Simulation summary

formula	symmetry	case	functional	remark	result
MgZnO2	Pmc21	Si on O's site, an ordered alloy, on the 2a site with 2 Mg + 2 Zn neighbours at a mean 1.98 Å	DD-RSH-CAM	this charge state isn't settled	nearest-neighbour Si–O distance, charge state +3 1.66 Å; Si off-site displacement, q = +3 2.12 Å; nearest-neighbour Si–O distance, charge state +2 1.68 Å; Si off-site displacement, q = +2 2.19 Å; nearest-neighbour Si–O distance, charge state 0 1.69 Å; Si off-site displacement, q = 0 2.22 Å
rhombohedral YOF	-	Si interstitial defect (Si_i)	r2SCAN	this charge state isn't settled	nearest-neighbour Si–O distance, charge state -4 1.77 Å
alpha-NbO2	I41/a	interstitial Si	DD-RSH-CAM	this charge state isn't settled	nearest-neighbour Si–O distance, charge state +4 1.67 Å